DFT results

When [CoCl4(OH)]²⁻(aq) (trigonal bipyramidal, quintet) is calculated with ωB97M-V/SMD//B3LYP-D4 with no outer waters, the lowest Wiberg bond order from Co to Cl is 0.26, the highest Wiberg bond order from Co to Cl is 0.45 and the Wiberg bond order from Co to hydroxide is 0.62.